DFT results

Task: estimate the hybrid DFT (HSE06) result for ZnFeF4 (#65).
Answer: electronic band gap at the HSE06 level 2.84 eV

Q: What does hybrid DFT (HSE06) give for Cs3Mn2F9 (#5)?
A: The electronic band gap at the HSE06 level is 3.43 eV.

Q: What does hybrid DFT (HSE06) give for sodium chromite (NaCrO2) (#160)?
A: The electronic band gap at the HSE06 level is 4.85 eV.

Q: What does hybrid DFT (HSE06) give for Mn4O5 (P21/m)?
A: The electronic band gap at the HSE06 level is 0.19 eV.

Q: What does hybrid DFT (HSE06) give for LiEuAlF6 (#216)?
A: The electronic band gap at the HSE06 level is 4.51 eV.

Q: What does hybrid DFT (HSE06) give for CuCr2O4(SO4)2 (#2)?
A: The electronic band gap at the HSE06 level is 1.33 eV.

Q: What does hybrid DFT (HSE06) give for Na3Fe5O8 (#81)?
A: The electronic band gap at the HSE06 level is 2.09 eV.

In the lab, AgGaSe2 (I-42d) shows a band gap of 1.81 eV (298 K, direct).
Task: estimate the hybrid DFT (HSE06) result for chalcopyrite silver gallium selenide.
Answer: electronic band gap at the HSE06 level 1.44 eV

Q: What does hybrid DFT (HSE06) give for TlReCl6 (#15)?
A: The electronic band gap at the HSE06 level is 0.64 eV.

Task: estimate the hybrid DFT (HSE06) result for Mn4TaS8 (R3m).
Answer: electronic band gap at the HSE06 level 0.00 eV

Q: What does hybrid DFT (HSE06) give for Na2Mn3F12 (P312)?
A: The electronic band gap at the HSE06 level is 2.58 eV.

Q: What does hybrid DFT (HSE06) give for cobalt orthovanadate (Co3V2O8) (#166)?
A: The electronic band gap at the HSE06 level is 3.23 eV.